First-principles data

## CaGeN2 (space group I-42d)
an estimate of Eu²⁺'s light (r2SCAN+U ΔSCF and a learned potential's force constants) results
estimated Eu²⁺ Stokes shift: 0.15 eV
estimated Eu²⁺ emission bandwidth at 300 K: 155 meV

## full-Heusler Fe$_2$TiSi
r2SCAN, from the elastic constants results
polycrystalline longitudinal sound velocity: 8.32 km/s
polycrystalline transverse sound velocity: 4.97 km/s
Debye characteristic temperature from elastic data: 731 K